Calculated properties

formula	method	calculated energy gap of KTaO₃ [eV]	calculated energy gap of YIn₀.₇₅Lu₀.₂₅O₃ [eV]
KTaO3/YIn0.75Lu0.25O3 on YIn0.75Lu0.25O3(001)	a dielectric-dependent hybrid + SOC	3.702	5.157